According to r²SCAN, Be replacing As (Be(As)) (6-fold site) in α-As₂Te₃ (1/12 substitution) (remark: doubtful: it includes the strain energy of another functional's geometry) has a substitution energy of 0.16 eV.

At the GGA-PBEsol level, K replacing Sr (K(Sr)) in SrGd₂O₄ [#227] (1/4 substitution) shows a substitution energy of 4.16 eV.

According to PET-OMAD-S (machine-learned potential), La replacing Ca (La(Ca)) in CaAu₂Al [#194] (1/8 substitution) has a substitution energy of -0.25 eV.

At the r²SCAN level, Cd replacing Ga (Cd(Ga)) (11-fold site) in CoGa₂ [#11] (1/24 substitution) shows a substitution energy of 0.91 eV.